DFT results

GGA-PBEsol predicts that Pb4Zn2Se3Te3 (space group Cm) has an energy of formation of -0.36 eV/atom. SevenNet-l3i5 (machine-learned potential) gives magnesium orthostannate (space group Imma) a volume of 11.9 Å³/atom. HSE predicts that cinnabar-phase cadmium(II) telluride has a lowest optical phonon at the zone centre (negative if imaginary) of 22.70 cm⁻¹. AM05 predicts that intermetallic CsSn4Bi3 (space group P4/mmm) has a lowest optical phonon at the zone centre (negative if imaginary) of 21.97 cm⁻¹. SCAN+rVV10 gives CdPbPAs (space group I212121) a calculated band gap of 0.00 eV. r²SCAN+D4 predicts that La2AlInO6 (lanthanum aluminum indium oxide) (space group R-3) has an energy of formation of -3.22 eV/atom. r²SCAN predicts that BaAs3 (barium arsenide) (space group C2/m) (+0.8% biaxial strain in the (001) plane) has a volume of 28.3 Å³/atom. GGA-PBEsol predicts that HfGaAl2 (space group Fmmm) has a density of states within about 0.4 eV of the Fermi level of 0.304 states/eV per atom. GGA-PBEsol gives intermetallic Mn2CoAl (space group F-43m) (-1% uniaxial strain along [001]) (remark: doubtful) a lowest optical phonon at the zone centre (negative if imaginary) of 257.6 cm⁻¹. GGA-PBEsol gives KBiSe2 (potassium bismuth selenide) (space group R3m) (at 1.5 GPa) a static permittivity of 27.4. GGA-PBEsol predicts that Al2PAsO8 (space group Cmmm) has a transverse speed of sound in a polycrystal of 5.882 km/s and an elastic Debye temperature of 947.5 K. r²SCAN gives Nb6PdGa (space group Pm-3) a density of states within about 0.2 eV of the Fermi level of 1.463 states/eV per atom. vdW-DF-cx gives intermetallic Ta9Sn2Pb (space group C2/m) a density of states within about 0.4 eV of the Fermi level of 0.690 states/eV per atom. GGA-PBEsol predicts that B4NP2As (space group Pmm2) has an energy of formation of -0.18 eV/atom. HSE predicts that ordered Ba0.5Sr0.5Te (space group P4/mmm) (at 1 GPa) has a calculated band gap of 2.33 eV. vdW-DF2 predicts that KBeP (potassium beryllium phosphide) (space group P-6m2) has a volume of 21.5 Å³/atom. PET-OMat-S (machine-learned potential) gives intermetallic V2MoCr (space group F-43m) a bulk modulus of 213 GPa. HSE12s+SOC predicts that ordered Si1.5Ge1.5N4 (space group R-3m) has a calculated band gap of 4.17 eV. rVV10 gives SnI2 (space group P3m1) (on the lattice of PbI2) (remark: without LO-TO splitting) a top optical phonon of 137 cm-1. LDA predicts that NaSr2TlCl6 (space group R3) (remark: doubtful: it includes the strain energy of another functional's geometry) has an energy of formation of -2.16 eV/atom. vdW-DF3-opt2 predicts that HfTi2N2 (hafnium titanium nitride) (space group Immm) (at 5 GPa) has a calculated band gap of 0.00 eV. BEEF-vdW predicts that intermetallic PdIn2 (space group I4/mcm) (remark: without LO-TO splitting) has a top optical phonon of 178 cm-1. TASK gives Lu2Zr2O7 (space group C2/m) a calculated smallest direct gap of 6.032 eV. r²SCAN gives Tl5Cl2Br3 (space group C2/m) (remark: doubtful) a mean electron mass of 0.33 m_e.